{"formula": "Al3 Pd2", "sg": "P-3m1", "case": "self-supporting film (orientation (10-10), thickness 0.8 nm), 7 atomic layers, symmetric Al termination", "xc": "RPBE on rescaled r²SCAN geometries", "DOS at EF [states/(eV atom)]": 0.266}
{"formula": "ZnF2 (110)", "case": "ligand transfer F* + NbCl5 → Cl* + NbFCl4, which hands Cl to a top Zn atom (originally bonded to 5 F), surface unit cell of 1.65 nm²", "xc": "RPBE//r²SCAN+rVV10", "remark": "r2SCAN+rVV10 missed its lab check on barriers; a higher saddle may lie on the way; a lower path may exist; a more strongly bound state lies off this path; the product has a lower form; the saddle may be that of another motion", "max_(i<j) (Ej − Ei) along the reaction path, including desorption [eV]": 0.46}
{"formula": "orthorhombic Sb2Se3", "sg": "Pnma", "case": "Pb on Sb's site, on the 4c site with 6 Se neighbours at a mean 2.95 Å", "xc": "HSE06", "Pb–Se nearest-neighbour bond length for charge +1 [Å]": 2.93, "Pb off-site displacement, q = +1 [Å]": 0.59, "Pb–Se nearest-neighbour bond length for charge -1 [Å]": 2.91, "Pb off-site displacement, q = -1 [Å]": 0.26}
{"formula": "Si0.5Ge0.5(100), with OH on each dimer's Si and H on its Ge, on alternate sides of the row", "case": "band of the skeletal bend at Mo bonded to Cl and three O (one mode per cell) at the reacting site after the step O-H* + MoO2Cl2 → O-MoO2Cl* + HCl, 1.2 nm² cell", "xc": "PBEsol", "remark": "not checked against measurements; one random arrangement of the alloy; the product may have lower forms; rough, from few k-points", "IR intensity per cell summed over both in-plane directions [km/mol]": 14}
{"formula": "reaction Mo(C6H6)2* → Mo(cyclo[CCHCHCHCHCH])(C6H6)* + H* on Mo/Si-terminated tetragonal MoSi2(110)", "xc": "harmonic transition-state theory on RPBE//rev-vdW-DF2", "log10 of the site-normalized backward rate constant in s⁻¹ at unit coverages, 300 °C": -2.8, "log10 of the reactive sticking coefficient at 300 °C": -11.0}
{"formula": "zinc-blende GaAs", "sg": "F-43m", "case": "Ir on Ga's site, charge 0, spin 1, about Cs symmetry, nucleus: Ga with 4 As at 2.45 to 2.49 Å, 3.99 Å from the atom with the most spin, mean of 2 alike", "xc": "DD-PBE0 on HSE06 geometries", "remark": "the ground state is unsure", "spin density integrated over the atom's Voronoi cell [electrons]": 0.017}
{"formula": "BN", "sg": "F-43m", "case": "Pd on B's site", "xc": "HSE06", "remark": "less sure for a partly filled d or f shell; the host's gap may be too narrow", "charge-state transition level (-1/-2) referenced to the VBM [eV]": 4.51, "charge-state transition level (-1/-2) under the CBM [eV]": 1.28}
{"formula": "Al1 N1 Ti2", "sg": "P6_3/mmc", "case": "V_N–C complex, C adjacent to 6 Ti, counting the cost of creating the vacancy, diamond as C source, pure N as sink for the removed atom", "xc": "PBEsol on rescaled r²SCAN geometries", "remark": "not checked against measurements", "solution energy without ZPE correction [eV]": 1.96}
{"formula": "Li interstitial in a-W64B20N16", "case": "geometry-optimized from the largest cavities, site average", "xc": "PBEsol on r²SCAN geometries", "remark": "not checked against measurements; a learned potential made the glass; the glass settled further at some sites", "solution energy relative to bulk Li [eV]": -0.41}
{"formula": "antimony cluster (n = 4) on a bare NiAl(110) substrate", "case": "most stable structure located, not reacted with the substrate", "xc": "r²SCAN+rVV10", "remark": "this method missed its lab check", "per-atom dissociation energy of the supported cluster into isolated adatoms [eV]": 0.12, "detachment energy of one atom to an isolated adatom [eV]": 0.25, "E_bind per atom, free-atom reference (positive = stable) [eV]": 3.84, "energy cost of dividing into two surface-bound clusters with 2 and 2 atoms [eV]": 0.33}
{"formula": "amorphous gallium-zinc oxide (1:2 Ga:Zn)", "case": "O atom (neighbours Ga at 1.78 Å (which has 3 O), Zn at 1.94 Å (4 O), Zn at 2.05 Å (4 O); 2.56 Å from the defect) at an O vacancy (charge +2; the missing O was bonded to 1 Ga and 2 Zn; nearest metals Zn at 2.1 Å, Zn at 2.1 Å, Ga at 2.5 Å, Zn at 2.9 Å and Zn at 3.3 Å), spectral broadening 1 eV, measured ZnO peak used as the energy calibration standard", "xc": "r²SCAN with a full core hole", "remark": "such values missed their lab check; a learned potential made the glass; includes a lasting rearrangement of the glass", "oxygen K-edge photoabsorption onset (defined by σ reaching 0.25 Mb) [eV]": 531.50, "O K-edge XAS intensity-weighted average energy (IWAE, 528–548 eV) [eV]": 538.49, "O K-edge XAS peak position (1st of 4 peaks) [eV]": 533.1, "energy position of oxygen K-edge XANES peak 2 of 4 [eV]": 535.1, "E_peak (O K-edge absorption, peak 3 of 4) [eV]": 540.2, "O K-edge XANES peak energy (peak 4 of 4) [eV]": 544.5}
{"formula": "CdTe (cadmium telluride)", "case": "substitutional rhenium on the cadmium site, total spin moment of 1 μB in the +2 charge state and 0 μB in the +1 charge state", "xc": "DD-r²SCAN", "configuration-coordinate difference ΔQ between the q = +2 and q = +1 equilibrium geometries [amu^½ Å]": 2.93, "maximum ionic displacement between the +2 and +1 charge states [Å]": 0.10}
{"formula": "stibnite antimony sulfide", "case": "hydrogen at an interstitial site, atoms exchanged with reservoirs of the pure elements", "xc": "rev-vdW-DF2 with HSE06 band edges", "remark": "a lower state may be missing; not checked against measurements", "formation energy ΔEf with the Fermi level at the center of the bandgap [eV]": 0.17, "most stable charge state with the Fermi level at midgap [e]": 1}
{"formula": "otherwise hydrogen-covered germanium (001)-(2×1) surface", "case": "reaction AsH2C(CH3)3(g) → AsHC(CH3)3* + H* (dissociative adsorption; AsHC(CH3)3 goes to the Ge atom and H to the Sn atom) at the two atoms of one dimer (bare Ge and bare Sn), surface cell area 2.56 nm²", "xc": "HSE06-D3(BJ)//r²SCAN+rVV10 with a ωB97M-V cluster correction", "remark": "r2SCAN+rVV10 missed its lab check on barriers", "activation barrier relative to the adsorbed state [eV]": 1.23, "transition-state energy relative to the separated reactants [eV]": -0.17, "Ea,rev [eV]": 1.62}
{"formula": "Zr in place of one Ti atom 0.8 Å below the Si/Ti-terminated TiSi(210) surface", "case": "axes b < c < a", "xc": "rev-vdW-DF2", "remark": "this method missed its lab check on pure metals", "substitution energy E_sub (Zr on the Ti site, elemental solid reference states) [eV]": -0.17, "ΔE_seg (this site minus the equivalent site at 5.1 Å depth) [eV]": -0.14}
{"formula": "interstitial Cl near the interface of HfO2/SiO2 on Si(001) (model 2)", "case": "1.7 Å into the amorphous SiO2 from interface 4, the lower (001) face of Si against SiO2, bonded to 1 Si at charge +1, bonded to 1 Hf + 1 Si at charge -1", "xc": "r2SCAN", "remark": "one site in one model; shallow levels aren't counted; its rebonding leaves an atom further out short of a bond; its depth differs with its charge", "charge state of lowest formation energy with EF at the silicon valence band edge [e]": 1, "equilibrium charge state at EF = EC in Si [e]": -1}
{"formula": "W2C (tungsten semicarbide)", "sg": "P-31m", "case": "iron diffusion by exchange with a vacancy, W-site species + V_W pair, chemical-potential range cut off by elemental precipitation or spontaneous vacancies, stability against other compounds not imposed", "xc": "r2SCAN", "remark": "this method missed its lab check; diffusion in real samples may be far faster", "Ea for diffusion, equilibrium cv, W-rich [eV]": 3.92, "Ea for diffusion, equilibrium cv, C-rich [eV]": 3.88}
{"formula": "wurtzite AlN", "sg": "P63mc", "case": "K on Al's site, net spin 0 μB at charge +2 and 1 μB at charge +1", "xc": "HISS + one-dimensional multiphonon theory with HSE06 coupling", "remark": "the spin is unsure; may be a broken-symmetry spin state; such values missed their lab check badly, and real capture can be far faster", "σp (direct multiphonon, 300 K, q = +1) [cm²]": 5.4e-18}
{"formula": "Sn interstitial in a-LaAlO3", "case": "+4 charge state, Fermi level at the middle of the gap, averaged over supercells using the most stable site in each", "xc": "PBEsol on r²SCAN geometries", "remark": "not checked against measurements; a learned potential made the glass", "solution energy relative to bulk Sn [eV]": 1.65, "E_sol vs. isolated Sn atom [eV]": -1.92}
{"formula": "5 MoI4 + 3 SiHCl3 + 3 H2 → Mo5Si3 + 10 I2 + 9 HCl (Mo5Si3 solid, all other species gaseous)", "xc": "ωB97M-V with measured sublimation enthalpies and rev-vdW-DF2's formation energy of the solid", "remark": "this method missed its lab check", "ΔH(298 K) of reaction [eV]": 3.92}
{"formula": "reaction Ni(CH2CHCH2)(Cp)* → Ni(Cp)* + CH2CHCH2* on Si-terminated NiSi2(111) precovered with 5.2 I per nm²", "case": "1.15 nm² surface supercell", "xc": "r²SCAN+rVV10//rev-vdW-DF2", "remark": "the same calculation in rev-vdW-DF2 missed its lab check on clean surfaces' barriers", "Ea from the adsorbed reactant [eV]": 0.45}
{"formula": "H2PO4⁻-induced splitting of the Si–N bond of the water-solvated silicon nitride cluster Si(NHSiH3)(NH2)2-NH2", "case": "3 additional explicit water molecules, 1 M etchant, associative mechanism", "xc": "r²SCAN-D4/SMD//B3LYP-D4", "remark": "this method missed its lab check; the change with temperature is unreliable; ωB97M-V's Si-N barriers are far below those from measured etch rates", "log₁₀(k_TST/s⁻¹) per bond (80 °C, [etchant] = 1 M)": 7.5, "log₁₀(k_TST/s⁻¹) per bond (160 °C, [etchant] = 1 M)": 6.7}
{"formula": "the reaction Al(CH3CH(CH2)CH3)(iPr-amd)* → Al(iPr-amd)* + CH3CH(CH2)CH3* on Al-terminated Ni2Al3(10-11)", "case": "iPr-amd: N,N'-diisopropylacetamidinate", "xc": "harmonic transition-state theory on RPBE//rev-vdW-DF2", "remark": "a much lower path may exist", "log10 kf(200 °C) in s⁻¹": 8.6, "log10 kf(300 °C) in s⁻¹": 9.8, "log10 kf(400 °C) in s⁻¹": 10.6, "log10 of the site-normalized backward rate constant in s⁻¹ at unit coverages, 300 °C": 10.4}
{"formula": "H at the Σ11 (113)[1-10] symmetric tilt grain boundary in fcc Au", "case": "most stable interstitial site, one solute atom per 0.71 nm²", "xc": "r2SCAN", "remark": "this method missed its lab check", "solute trapping energy relative to an interstitial site in bulk Au, negative if trapped [eV]": -0.24}